Calculated properties

Task: estimate the r2SCAN result for Ti3InO (Cmcm, no. 63) (remark: metallic, and in good metals electrons carry most of the heat).
Answer: bulk over shear modulus 2.17, longitudinal sound speed 6.10 km/s, transverse sound speed 3.26 km/s, mean sound speed 3.64 km/s, Debye temperature 441 K and minimum lattice thermal conductivity 1.2 W/(m K)

Q: What does r2SCAN give for SrMgSn (Pnma, no. 62) (remark: metallic, and in good metals electrons carry most of the heat)?
A: The bulk over shear modulus is 1.31, the longitudinal sound speed is 4.31 km/s, the transverse sound speed is 2.65 km/s, the mean sound speed is 2.93 km/s, the Debye temperature is 281 K and the minimum lattice thermal conductivity is 0.56 W/(m K).

Q: What does r2SCAN give for Sc3Pd3In2Sn (Amm2) (remark: metallic, and in good metals electrons carry most of the heat)?
A: The bulk over shear modulus is 2.48, the longitudinal sound speed is 4.67 km/s, the transverse sound speed is 2.39 km/s, the mean sound speed is 2.68 km/s, the Debye temperature is 298 K and the minimum lattice thermal conductivity is 0.73 W/(m K).

Q: What does r2SCAN give for FeCoSi2 (P21, no. 4) (remark: metallic, and in good metals electrons carry most of the heat)?
A: The bulk over shear modulus is 1.61, the longitudinal sound speed is 8.02 km/s, the transverse sound speed is 4.68 km/s, the mean sound speed is 5.19 km/s, the Debye temperature is 701 K and the minimum lattice thermal conductivity is 2.0 W/(m K).

Task: estimate the r2SCAN+rVV10 result for ZnIn2Te4 (I-42m, no. 121).
Answer: bulk over shear modulus 1.84, longitudinal sound speed 3.13 km/s, transverse sound speed 1.75 km/s, mean sound speed 1.95 km/s, Debye temperature 180 K and minimum lattice thermal conductivity 0.35 W/(m K)

Task: estimate the r2SCAN result for Y3Mg3CuAu2 (P-62m) (remark: metallic, and in good metals electrons carry most of the heat).
Answer: bulk over shear modulus 2.70, longitudinal sound speed 4.04 km/s, transverse sound speed 2.01 km/s, mean sound speed 2.26 km/s, Debye temperature 239 K and minimum lattice thermal conductivity 0.57 W/(m K)

Q: What does r2SCAN give for AgSbSiO5 (Pnna, no. 52)?
A: The bulk over shear modulus is 1.88, the longitudinal sound speed is 5.66 km/s, the transverse sound speed is 3.16 km/s, the mean sound speed is 3.52 km/s, the Debye temperature is 440 K and the minimum lattice thermal conductivity is 1.2 W/(m K).

Q: What does r2SCAN give for LaIrIn (Pnma, no. 62) (remark: metallic, and in good metals electrons carry most of the heat)?
A: The bulk over shear modulus is 4.06, the longitudinal sound speed is 3.58 km/s, the transverse sound speed is 1.54 km/s, the mean sound speed is 1.74 km/s, the Debye temperature is 182 K and the minimum lattice thermal conductivity is 0.46 W/(m K).

Q: What does r2SCAN give for TiRuSi (Pnma, no. 62) (remark: metallic, and in good metals electrons carry most of the heat)?
A: The bulk over shear modulus is 2.42, the longitudinal sound speed is 6.79 km/s, the transverse sound speed is 3.50 km/s, the mean sound speed is 3.92 km/s, the Debye temperature is 480 K and the minimum lattice thermal conductivity is 1.3 W/(m K).

Q: What does r2SCAN give for ZnPt2O6 (P-31m, no. 162) (remark: metallic, and in good metals electrons carry most of the heat)?
A: The bulk over shear modulus is 2.90, the longitudinal sound speed is 4.95 km/s, the transverse sound speed is 2.41 km/s, the mean sound speed is 2.70 km/s, the Debye temperature is 362 K and the minimum lattice thermal conductivity is 1.1 W/(m K).

Q: What does r2SCAN give for SrHfGe2O7 (C2, no. 5)?
A: The bulk over shear modulus is 2.22, the longitudinal sound speed is 5.85 km/s, the transverse sound speed is 3.10 km/s, the mean sound speed is 3.47 km/s, the Debye temperature is 431 K and the minimum lattice thermal conductivity is 1.2 W/(m K).

Task: estimate the r2SCAN result for Sc3MnRu2 (P4/mmm) (remark: metallic, and in good metals electrons carry most of the heat).
Answer: bulk over shear modulus 1.93, longitudinal sound speed 5.46 km/s, transverse sound speed 3.02 km/s, mean sound speed 3.37 km/s, Debye temperature 387 K and minimum lattice thermal conductivity 0.95 W/(m K)

Task: estimate the r2SCAN result for ScTiMo2C3 (Cm) (remark: metallic, and in good metals electrons carry most of the heat).
Answer: bulk over shear modulus 1.70, longitudinal sound speed 7.47 km/s, transverse sound speed 4.29 km/s, mean sound speed 4.76 km/s, Debye temperature 616 K and minimum lattice thermal conductivity 1.7 W/(m K)

Q: What does r2SCAN give for Sr2PtGeN (P21/m, no. 11) (remark: metallic, and in good metals electrons carry most of the heat)?
A: The bulk over shear modulus is 3.26, the longitudinal sound speed is 3.44 km/s, the transverse sound speed is 1.60 km/s, the mean sound speed is 1.81 km/s, the Debye temperature is 189 K and the minimum lattice thermal conductivity is 0.46 W/(m K).

Task: estimate the r2SCAN result for Sc6CO2N3 (C2/m, no. 12) (remark: metallic, and in good metals electrons carry most of the heat).
Answer: bulk over shear modulus 1.29, longitudinal sound speed 9.67 km/s, transverse sound speed 5.97 km/s, mean sound speed 6.59 km/s, Debye temperature 870 K and minimum lattice thermal conductivity 2.4 W/(m K)

Q: What does r2SCAN+U give for ScMoO4 (Pbcn, no. 60)?
A: The bulk over shear modulus is 2.17, the longitudinal sound speed is 7.78 km/s, the transverse sound speed is 4.16 km/s, the mean sound speed is 4.64 km/s, the Debye temperature is 612 K and the minimum lattice thermal conductivity is 1.8 W/(m K).

Q: What does r2SCAN give for Sc4SeS4 (C2/m, no. 12) (remark: metallic, and in good metals electrons carry most of the heat)?
A: The bulk over shear modulus is 1.50, the longitudinal sound speed is 6.27 km/s, the transverse sound speed is 3.73 km/s, the mean sound speed is 4.13 km/s, the Debye temperature is 450 K and the minimum lattice thermal conductivity is 1.0 W/(m K).

Q: What does r2SCAN+rVV10 give for Ba(OH)2·3H2O (Pnma, no. 62)?
A: The bulk over shear modulus is 2.22, the longitudinal sound speed is 4.48 km/s, the transverse sound speed is 2.37 km/s, the mean sound speed is 2.65 km/s, the Debye temperature is 382 K and the minimum lattice thermal conductivity is 1.2 W/(m K).

Task: estimate the r2SCAN+rVV10 result for Cs2CuBr7 (I4/mmm).
Answer: bulk over shear modulus 2.13, longitudinal sound speed 2.50 km/s, transverse sound speed 1.34 km/s, mean sound speed 1.50 km/s, Debye temperature 138 K and minimum lattice thermal conductivity 0.28 W/(m K)

Task: estimate the r2SCAN result for ordered BaMgGe0.5Si0.5 (P4mm, no. 99) (remark: metallic, and in good metals electrons carry most of the heat).
Answer: bulk over shear modulus 1.42, longitudinal sound speed 4.11 km/s, transverse sound speed 2.48 km/s, mean sound speed 2.74 km/s, Debye temperature 267 K and minimum lattice thermal conductivity 0.54 W/(m K)

Task: estimate the r2SCAN+rVV10 result for CaSn5Te6 (C2/m).
Answer: bulk over shear modulus 1.61, longitudinal sound speed 3.72 km/s, transverse sound speed 2.17 km/s, mean sound speed 2.40 km/s, Debye temperature 225 K and minimum lattice thermal conductivity 0.44 W/(m K)

Task: estimate the r2SCAN result for Ni5P4 (P63mc, no. 186) (remark: metallic, and in good metals electrons carry most of the heat).
Answer: bulk over shear modulus 2.15, longitudinal sound speed 6.83 km/s, transverse sound speed 3.66 km/s, mean sound speed 4.09 km/s, Debye temperature 533 K and minimum lattice thermal conductivity 1.5 W/(m K)

Task: estimate the r2SCAN result for Ti7Ni6 (R-3m, no. 166) (remark: metallic, and in good metals electrons carry most of the heat).
Answer: bulk over shear modulus 2.07, longitudinal sound speed 6.44 km/s, transverse sound speed 3.49 km/s, mean sound speed 3.89 km/s, Debye temperature 487 K and minimum lattice thermal conductivity 1.3 W/(m K)

Q: What does r2SCAN give for Sr2MgAg4Sn3 (P-4m2) (remark: metallic, and in good metals electrons carry most of the heat)?
A: The bulk over shear modulus is 2.92, the longitudinal sound speed is 3.51 km/s, the transverse sound speed is 1.70 km/s, the mean sound speed is 1.91 km/s, the Debye temperature is 194 K and the minimum lattice thermal conductivity is 0.45 W/(m K).